Computed values

[GFN1-xTB (tight binding)] tetragonal B₂NP (P4̄m2): hole mass (harmonic mean over directions) = 0.401 m_e, shear modulus (Hill average) = 190.8 GPa, Young's modulus (Hill average) = 450.6 GPa, elastic constant C11 = 512.4 GPa, elastic constant C12 = 48.35 GPa
[DFT (PBEsol)] cubic lead dichloride (Fm3̄m): hole mass (harmonic mean over directions) = 1.315 m_e, shear modulus (Hill average) = 12.83 GPa, Young's modulus (Hill average) = 35.04 GPa, elastic constant C11 = 74.51 GPa, elastic constant C12 = 27.94 GPa; vs experiment: PbCl2 (orthorhombic, Pnma): shear modulus = 10.24 GPa (single crystal, 298 K, isotropic Hill average from single-crystal elastic constants, Brillouin scattering)